## BaPdSi3 in I4mm, (100) surface, ending in BaPdSi3 over BaPdSi3
r2SCAN results
surface formation energy: 0.78 J/m^2

## MgHgTe2 in I-42d, Li on Hg's site
r²SCAN+rVV10 with HSE06 band edges results
remark: further charges may be stable
number of unpaired electrons (q = 0): 1
number of unpaired electrons (q = -1): 0.00